Calculated properties

compound & system & theory & mean distance from Be to 3 N neighbours (for the defect's Be) [Å] \\
\hline
2H-AlN & pair made of a N vacancy defect and Al-site Be ($\mathrm{Vac_{N}}$–$\mathrm{Be_{Al}}$), Cs-symmetric defect, net charge +1 & HSE06 at r2SCAN's lattice & 1.707 \\
hexagonal GaN & pair made of an interstitial Be atom and Ga-site Mn ($\mathrm{Be_{i}}$–$\mathrm{Mn_{Ga}}$), Cs-symmetric defect, net charge +2 & RPBE at r2SCAN's lattice & 1.676 \\